| Crystal | Symmetry | Case | Theory | Remark | Result |
|---|---|---|---|---|---|
| amorphous In-Ga-Zn oxide (In:Ga:Zn = 5:1:3) | - | H atom (of a hydroxyl; nearest O at 1.002 and 1.57 Å; its O has Zn at 2.01 Å (which has 4 O), In at 2.17 Å (5 O), In at 2.30 Å (6 O)) at interstitial H (charge +1; as a hydroxyl; nearest metals Zn at 2.2 Å, Ga at 2.5 Å, In at 2.7 Å, In at 2.7 Å and In at 2.7 Å) | LAK on r2SCAN geometries | such values missed their lab check, which had only other elements; a learned potential made the glass; the structure isn't a minimum in HSE06 | quadrupolar coupling C_Q(²H) 0.185 MHz; asymmetry parameter of the nuclear quadrupole interaction 0.03 |
| amorphous In-Ga-Zn oxide (In:Ga:Zn = 3:1:2) | - | Ga atom (bonded to 4 O at 1.80 to 1.89 Å), defect-free, quenched sample 7 | LAK on r2SCAN geometries | such values missed their lab check; a learned potential made the glass | ⁷¹Ga quadrupolar coupling constant C_Q 5.4 MHz |
| (2×2)-O_hcp/Ru(0001) at θ_O = 0.25 | - | surface Ru atom (bonded to H and 9 Ru; 1.2 Å below the adsorbate-free surface's top heavy atom) beside reacted HI (split into I (on Ru) and H (on Ru)), adsorbate coverage of 0.99 per nm² | RPBE ΔSCF on r2SCAN+rVV10 geometries | its lab check passed, but had no case like this; other products may be lower | Ru 3d5/2 core-electron binding energy (CEBE) from EF on a scale anchored to one measured line 279.49 eV; Ru 3d5/2 core-level shift with respect to the substrate line -0.50 eV |
| amorphous Si3N4 with 4.3 NH2 and 4.3 NH per nm², carrying the product of Ru(chd)(CO)3 → Ru(chd)(CO)2* + CO | - | H2 adsorbed, 1.16 nm² cell | transition-state theory on ωB97M-V//r2SCAN+rVV10 | not checked against measurements; one patch of a glass that a learned potential made; the slab has a lower form | molecular desorption activation energy from the local Arrhenius slope at 250 °C 0.14 eV; base-10 logarithm of the rate constant for desorption of the intact molecule in s⁻¹ at 150 °C 11.5; base-10 logarithm of the rate constant for desorption of the intact molecule in s⁻¹ at 250 °C 11.8; base-10 logarithm of the rate constant for desorption of the intact molecule in s⁻¹ at 350 °C 12.0; base-10 logarithm of the rate constant for desorption of the intact molecule in s⁻¹ at 450 °C 12.1 |
| bare monoclinic WO3(001) | - | ordered monolayer of the sulfonic acid C10H5F17O3S (R-SO3H → RSO3* + H*, R = 1H,1H,2H,2H-perfluorodecyl, H* on a surface anion), 3.69 molecules per nm², 2 per cell | rev-vdW-DF2 | protons moved, so the layer isn't quite the equation's product | number of gauche dihedrals in the tail chains 0 per cell; average number of bonds between adsorbate and surface, Nb 1 per molecule; bond length ⟨r(O_mol–W_surf)⟩ 2.21 Å |
| (Ba, H) co-doped rutile TiO₂ (1 Ti-site Ba and 2 interstitial H in 16 f.u.) | - | lowest-energy arrangement identified, zero stress, space group P1, ideal rutile cell setting with a ≤ b | r2SCAN+rVV10 | not checked against measurements; the rutile cell is partly reconstructed; the rutile cell can't hold a distortion that may lower it; the cell is polar, so this may be a frozen ferroelectric's response; undoped rutile TiO2 comes out much too soft; includes local shifts around the defects | ionic polarisation using formal charges 17.9 μC cm⁻² |
| an isolated pair of neutral Zr and Pt atoms | - | lowest electronic state found, spin-unrestricted | scalar-relativistic ωB97M-V | unlike r2SCAN's | net number of unpaired spins at a separation of 0.35 Å 2; net number of unpaired spins at a separation of 0.4 Å 0.00; net number of unpaired spins at a separation of 0.6 Å 2 |
| polar orthorhombic (Pca21) Hf0.5Zr0.5O2 with Ni on 6.25% of the cation sites and compensating vacancies on 3.12% of the O sites | - | stress-free, one quasi-random Hf15Zr15Ni2O62 cell, uniform polarization reversal with the polar and spacer layers swapping roles | HSE06 on r2SCAN+rVV10 geometries | not checked against measurements | switching barrier Eb 52.6 meV per formula unit |
| an isolated pair of neutral V and Ga atoms | - | lowest electronic state found, head-on collision, by centre-of-mass energy | scalar-relativistic PBE0 | not checked against measurements | apsis of the collision at 1 eV 1.883 Å; apsis of the collision at 3 eV 1.754 Å; apsis of the collision at 10 eV 1.523 Å; apsis of the collision at 30 eV 1.261 Å; apsis of the collision at 100 eV 0.989 Å; apsis of the collision at 300 eV 0.745 Å |
| gas-phase dissociative ionization e⁻ + TaO(OMe)2 → Ta(OMe)2⁺ + O + 2 e⁻ | - | - | ωB97M-V//ωB97X-D3(BJ) | not checked against measurements; a ground state's spin is unsure | minimum energy thermochemically required for the reaction at 0 K 14.24 eV |
| gaseous HfCp2 | - | name: bis(cyclopentadienyl)hafnium | ωB97M-V//ωB97X-D3(BJ) | a ground state's spin is unsure | 2S+1 (ground state) 3 |
| In-Ga-Zn oxide (amorphous, 1:2:1 metal atomic ratio) | - | O atom (bonded to 2 In, 1 Ga and 1 Zn; 2.95 Å from the defect) at interstitial H (charge -1; as H on metal; nearest metals Zn at 1.7 Å, Ga at 1.9 Å, Zn at 2.6 Å, Ga at 2.9 Å and In at 3.0 Å) | r²SCAN | such values missed their lab check; a learned potential made the glass; usually not the lowest form at this charge; includes a lasting rearrangement of the glass | C_Q (e²qQ/h) of ¹⁷O 2.96 MHz; asymmetry parameter of the nuclear quadrupole interaction 0.46 |
| gas-phase dissociative ionization e⁻ + AlCl(NHtBu) → AlCl⁺ + NHtBu + 2 e⁻ | - | - | ωB97M-V//ωB97X-D3(BJ) | not checked against measurements | minimum energy thermochemically required for the reaction at 0 K 11.32 eV |
| the gas-phase dissociative electron attachment e⁻ + Ge(SiH3) → Ge + SiH3⁻ | - | - | PBE0-D3(BJ)//ωB97X-D3(BJ) | not checked against measurements; an atom's spin-orbit lowering may be too small | minimum energy thermochemically required for the reaction at 0 K 1.04 eV |
| aqueous oxidation of the Ge-Ge bond of GeH(SiH3)2-GeH3 (a cluster model of SiGe) by peracetic acid | - | oxidation by a one-step mechanism, 1 mol dm⁻³ etchant, 3 explicit water molecules added | LC-ωPBE-D3(BJ)/SMD//B3LYP-D4 | this method missed its lab check | free energy of the pre-reaction complex with respect to the isolated reactants at 25 °C 18.2 kJ/mol; Gibbs energy of the transition state relative to the separated reactants (2 Ge-O bonds form, Ge-Ge breaks and O-O breaks, 25 °C) 183.8 kJ/mol; Gibbs free energy of the product complex relative to the separated reactants at 25 °C -320.1 kJ/mol |
| zinc-blende SiGe | F4̄3m | interstitial W atom, an ordered alloy, charge 0, atom: Ge with 4 Si at 2.38 to 2.45 Å and 1 W at 2.82 Å, 2.8 Å from the defect | r2SCAN ΔSCF | such values missed their lab check; one k-point can split like atoms by about 0.3 eV | Ge 2p core-level binding energy shift from the defect-free crystal -0.04 eV; initial-state contribution to the Ge 2p core-level shift relative to the perfect crystal 0.03 eV; final-state contribution to the Ge 2p core-level shift relative to the perfect crystal -0.07 eV |
| Pt(111) (clean surface) | - | reaction Ru(C6H6)(chd) → C12H13Ru* + H* (by C-H scission; Ru(C6H6)(chd) = (benzene)(1,3-cyclohexadiene)ruthenium), 1.07 nm² surface unit cell | RPBE//r2SCAN+rVV10 | not checked against measurements; its electronic state is in doubt | reaction energy from the separated reactants to the adsorbed products, with the surface annealed 0.37 eV |
| HF(ads) on Cu(111) | - | - | detailed balance with unit sticking on rev-vdW-DF2 | this method missed its lab check on binding energies | common logarithm of the desorption rate coefficient k_des in s⁻¹ at 200 °C 11.9; common logarithm of the desorption rate coefficient k_des in s⁻¹ at 300 °C 12.1; common logarithm of the desorption rate coefficient k_des in s⁻¹ at 400 °C 12.2 |
| In-Ga-Zn oxide (amorphous, 2:2:1 metal atomic ratio) | - | Zn atom (neighbours O at 1.99, 2.02, 2.03 and 2.07 Å; H at 2.06 Å; nearest metal Zn at 2.92 Å; 2.06 Å from the defect) at interstitial H (charge 0; as H on metal; nearest metals Zn at 2.0 Å, Zn at 2.1 Å, Ga at 2.8 Å, Zn at 2.9 Å and Ga at 3.0 Å) | LAK on r2SCAN geometries | a learned potential made the glass; the isotropic part lacks core polarization; this form is never the stable one in HSE06 | isotropic ⁶⁷Zn hyperfine coupling constant -19.0 MHz; smallest-magnitude principal value of the ⁶⁷Zn hyperfine tensor -10.9 MHz; intermediate-magnitude ⁶⁷Zn A-tensor principal component -21.0 MHz; ⁶⁷Zn hyperfine tensor eigenvalue of greatest magnitude -25.1 MHz |
| reaction HI* → H* + I* on Ni/Si-terminated NiSi(010) (axes b < a < c) | - | - | rev-vdW-DF2 | this method missed its lab check; no saddle was found on the path | top of the proposed energy profile, referenced to the adsorbed reactant 0.05 eV; apparent barrier along the proposed path, referenced to the gas-phase reactant -0.38 eV |
| C₂H₄ on Si(110) whose top Si atoms each carry one H | - | coverage 0.80 per nm², reacted: C2H5 (with H from the surface, on Si) | HSE06-D3//r2SCAN+rVV10 | not checked against measurements; other products may be lower | energy change on reactive adsorption of the gas-phase molecule (negative if exothermic) -1.69 eV |
| CH₃CHC(ads) on the mixed Si–Ti termination of C54-TiSi₂(131) (unit cell edges a < b < c) | - | - | rev-vdW-DF2 | - | shortest adsorbate-to-substrate C–Si bond distance 1.90 Å; shortest adsorbate-to-substrate C–Ti bond distance 2.24 Å; d_max(C-C) within the adsorbate 1.51 Å; longest C-H bond length in the adsorbate 1.11 Å |
| GaAs | - | F-for-As substitution, 1×10²⁰ cm⁻³ defects in the +2 charge state, F displaced from the lattice site on relaxation, without phonon–carrier scattering | r2SCAN + T-matrix and Boltzmann transport | this method missed its lab check on dopants that give free carriers; the defect's scattering is probably a little low | lattice thermal conductivity κL at 200 K 22.8 W/m-K; lattice thermal conductivity κL at 400 K 14.4 W/m-K; lattice thermal conductivity κL at 600 K 10.7 W/m-K |
| Al | Fm3̄m | B atoms dispersed at random in the lattice interstices, 12.0 defects per 100 lattice sites | GGA-PBEsol | - | root mean square deviation (RMSD) of atomic positions from the lattice sites 0.17 Å; largest principal strain against the perfect crystal at equal volume (in any cell, uncertain by up to 2 points) 1.2 %; average number of Al neighbors per interstitial atom 6 |
| perovskite SrTiO3 with 1 Y for Ti and 1 Nb for Ti in 8 formula units | - | lowest arrangement found, stress-free, space group P1 | r2SCAN+rVV10 | not checked against measurements | avg. bond distance for Sr 2.702 Å; minimum bond length around Sr 2.476 Å; effective CN of Sr atoms 9.8; max. Sr displacement from ideal site 0.22 Å; avg. bond distance for Ti 1.941 Å; minimum bond length around Ti 1.825 Å |
| SiC | P6₃mc | 4H, relaxed (pure) shear in the (0001)[21̄1̄0] system | r²SCAN | this method missed its lab check | ideal shear strength (ISS) taken as the first peak in true stress 35.3 GPa; ratio of ideal shear strength to shear modulus 0.204 |
| acidic Si–O hydrolysis (cluster: Si(OH)₂F-OSiH₃, model for: SiO₂, etchant: aq. H₃O⁺) | - | 1 M etchant, 2 more waters treated explicitly, associative channel, distinct from the lowest-lying path found | ωB97M-V/SMD//B3LYP-D4 | this method missed its lab check; the vibrations don't confirm a saddle; probably too high, as the hydronium must stay beside the bond | ΔG‡ at 25 °C (maximum rise in G from the reactants or any prior minimum) 81.9 kJ/mol |
| interstitial C solute atom at the Σ27 asymmetric grain boundary of bcc Mo, (1 4̄ 1)/(1̄1 4̄ 5), 35.4° | - | site no. 2 of 67 in order of increasing energy from a machine-learning potential, 0.79 solutes per nm² | LAK + Landauer transport | the same calculation in r2SCAN missed its lab check on pure metals' clean boundaries; the solute changed the boundary's structure | change in specific resistance relative to the clean grain boundary 0.070 fΩ m²; Sharvin-corrected specific resistance 1.07 fΩ m²; R̄ (incident from (1 4̄ 1) grain) 56.0 %; R̄ (incident from (1̄1 4̄ 5) grain) 55.2 %; ballistic Landauer conductance per unit area 0.5217 ×10¹⁵ S/m² |
| reaction Hacac* → acac* + H* on Si-terminated MnP-type RhSi(011) (axes b < a < c) | - | Hacac: acetylacetone (enol), acac: acetylacetonate | optB88-vdW//rev-vdW-DF2 | the same calculation in rev-vdW-DF2 missed its lab check; the barrier may be too low, as DFT didn't follow the whole path | activation energy (Ea) relative to the adsorbed reactant state 0.57 eV; ETS relative to the gas-phase reactant -1.00 eV |
| the gas-phase reaction Zn(OtBu)2 → Zn(OH)(OtBu) + Me2C=CH2 | - | - | transition-state theory on PBE0-D3(BJ) | not checked against measurements | lg(k∞/s⁻¹) at T = 200 °C -12.7; lg(k∞/s⁻¹) at T = 300 °C -7.9; lg(k∞/s⁻¹) at T = 400 °C -4.6 |
| SiH2(NMe2)2 adsorbed on hydroxylated monoclinic ZrO2(-111), with 4.5 bridging OH per nm² | - | coverage 0.75 per nm², intact | ωB97M-V//r2SCAN+rVV10 | not checked against measurements; a bond of the surface opens | Ead (negative values indicate attraction to the surface) -1.93 eV |
| ZnO | - | oxygen–zinc divacancy, energetically preferred configuration in each charge state | HSE | a charge isn't stable at this strain; not checked against measurements | E_form(ε_biax = -2%) − E_form(ε_biax = 0), (001) plane, q = +2, EF = EV 346 meV |